First-principles data

Crystal  Space group  Method  Remark  Result
perovskite LaTmO₃  -  HSE06  4f levels left out  computed minimum direct band gap 6.46 eV; computed band-gap energy (incl. SOC) 6.43 eV
PbFCl-type CaBrF  P4/nmm  r2SCAN  -  density 3.71 g/cm^3; energy relative to competing phases -24 meV/atom; cohesive energy 4.73 eV atom⁻¹